Calculated properties

crystal	symmetry	theory	hole weighted mobility μ_w (mobility × DOS mass^(3/2)) [cm²/Vs]	in-plane hole mobility (ab plane of a tetragonal, trigonal or hexagonal crystal) [cm²/Vs]
Rb₄Au₃Br (rubidium gold bromide)	No. 123	PBEsol, with HSE06's band energies	11	87